Computed values

1. amorphous InGaZnO₄ with a low mass density of 5.53 g cm⁻³, O atom (neighbours In at 2.11 Å (which has 5 O), In at 2.23 Å (6 O), In at 2.25 Å (6 O), In at 2.33 Å (4 O); 3.52 Å from the defect) at an O vacancy (charge +1; the missing O was bonded to 3 In; nearest metals In at 2.1 Å, In at 2.3 Å, In at 2.4 Å, Ga at 3.6 Å and Zn at 3.7 Å): r2SCAN (remark: a learned potential made the glass; this form is never the stable one in HSE06) s-orbital spin population in the atom's PAW sphere 0.007 electrons, spin-up minus spin-down p occupancy of the atom's PAW sphere 0.036 electrons
2. CH₂N(ads) → CH₂(ads) + N(ads) on Si-terminated tetragonal MoSi₂(112): harmonic transition-state theory on optB88-vdW//rev-vdW-DF2 (remark: the same calculation in rev-vdW-DF2 missed its lab check on barriers; the surface itself rearranges) log10 k_fwd (s⁻¹) at 200 °C 4.4, log10 k_fwd (s⁻¹) at 300 °C 6.0, log10 k_fwd (s⁻¹) at 400 °C 7.1, 300 °C reverse rate constant per site at unit coverages, log10(k/s⁻¹) 0.8
3. zinc-blende GeSi, W dopant on a Ge site, ordered model, neutral, 2 unpaired electrons, 1e20 defects/cm³: r²SCAN + T-matrix and Boltzmann transport (remark: this method missed its lab check; leaves out scattering by the defect's spin or reorientation; the real, disordered material conducts heat much less well) relative decrease in lattice thermal conductivity κL at 300 K 68 %, Δ(1/κ) at 300 K 17 m K/kW
4. α-cristobalite SiO₂(101) with a single-silanol density of 4.9 nm⁻², band of the umbrella of CH3 bonded to Si (mixed with the rock of CH3 bonded to N; 2 modes per cell) at the reacting site after the step O-H* + SiMe2(NMe2)2 → O-SiMe2(NMe2)* + HNMe2, 1.6 nm² cell: rev-vdW-DF2 (remark: such values missed their lab check in r2SCAN+rVV10; the product may have lower forms) intensity-weighted average harmonic wavenumber 1242 cm-1